Crystal & Symmetry & Case & Theory & Principal ¹³C hyperfine value (smallest in size) [MHz] & Principal ¹³C hyperfine value (middle in size) [MHz] & Principal ¹³C hyperfine value (largest in size) [MHz] & Core-polarization part of the isotropic ¹³C hyperfine coupling [MHz] \\
\hline
C & Fd-3m & Ni on C's site, charge -2, spin 1, about C3v symmetry, nucleus: C with 4 C at 1.48 to 1.56 Å, 2.51 Å from the atom with the most spin, mean of 3 alike & hybrid DFT (HSE06) & 5.45 & 5.90 & 9.13 & -0.44 \\
4H-SiC & - & Ti-P pair (Ti_Si–P_Si), 4H polytype, charge 0, spin 1/2, on the quasi-cubic site of Si and the quasi-cubic site of Si, about C1 symmetry, nucleus: C with 3 Si at 1.84 to 1.85 Å and 1 Ti at 2.11 Å, 2.11 Å from the atom with the most spin & hybrid DFT (HSE06) & -12.5 & -13.0 & -15.1 & 1.38 \\